DFT results

Formula	Functional	Remark	Thermochemical threshold energy at 0 K [eV]
the gas-phase dissociative electron attachment e⁻ + GeH2Cl2 → GeH2Cl⁻ + Cl	PBE0-D3(BJ)//ωB97X-D3(BJ)	not checked against measurements	1.80
WCl₂(NH₂)⁺ + Cl + 2e⁻ channel in electron ionization of gaseous WCl₃(NH₂)	ωB97M-V//ωB97X-D3(BJ)	not checked against measurements; a ground state's spin is unsure	11.47
gas-phase ion-pair formation e⁻ + RhCp(CO)(PMe3) → Rh(CO)(PMe3)⁺ + Cp⁻ + e⁻	B2GP-PLYP-D3(BJ)//ωB97X-D3(BJ)	not checked against measurements	8.37
gas-phase DEA pathway from NBr₃ to Br plus a NBr₂⁻ ion consisting of weakly bound subunits	CCSD(T)//ωB97X-D3(BJ)	not checked against measurements	-1.13
gas-phase DEA reaction AuI₂ + e⁻ → AuI + I⁻	CCSD(T)//ωB97X-D3(BJ)	not checked against measurements; includes a large, rough spin-orbit shift	-1.17
the gas-phase ion-pair formation e⁻ + LuBr2 → LuBr⁺ + Br⁻ + e⁻	ωB97M-V//ωB97X-D3(BJ)	not checked against measurements	7.60
gas-phase dissociative electron attachment e⁻ + In(O)Me → InMe⁻ + O	r2SCAN-D4//ωB97X-D3(BJ)	not checked against measurements	3.31
gas-phase dissociative ionization e⁻ + SiEtF3 → SiEtF2⁺ + F + 2 e⁻	B2GP-PLYP-D3(BJ)//ωB97X-D3(BJ)	not checked against measurements	14.45
gas-phase OH⁺ formation via e⁻ + TiF(OH)₃ → TiF(OH)₂ + OH⁺ + 2e⁻	B2GP-PLYP-D3(BJ)//ωB97X-D3(BJ)	not checked against measurements	17.47
gas-phase dissociative electron attachment e⁻ + Si(NMe2)(OH) → Si(OH) + NMe2⁻	CCSD(T)//ωB97X-D3(BJ)	not checked against measurements	3.55
gas-phase dissociative electron attachment e⁻ + InMe(OMe)2 → In(OMe)2 + CH3⁻	CCSD(T)//ωB97X-D3(BJ)	not checked against measurements	2.61
dissociative (e,2e) reaction of gas-phase TiCl₂Br leading to neutral TiCl₂ and the Br⁺ ion	CCSD(T)//ωB97X-D3(BJ)	not checked against measurements	15.55